Calculated properties

Task: estimate the HSE06 result for Ge₃Sn₃Se₂Te₄ (C2/m).
Answer: calculated direct gap Eg,dir 0.355 eV and hole eff. mass (directional harmonic avg.) 0.049 mₑ